First-principles data

Q: What does WC give for Li3MgIr4Zn4 [Cm]?
A: The N(E) within ~0.4 eV of EF is 0.606 states/eV per atom.

Task: estimate the optB88-vdW result for Sc2IrNi2Pt [No. 12].
Answer: N(E) within ~0.4 eV of EF 0.880 states/eV per atom

Q: What does DFT-LDA give for TiCo2CuAlGa [No. 25] (Pmm2 ordering, 0% unlike pairs)?
A: The N(E) within ~0.4 eV of EF is 0.590 states/eV per atom.

Q: What does rSCAN give for SnTiSe4 [No. 112]?
A: The N(E) within ~0.4 eV of EF is 0.171 states/eV per atom.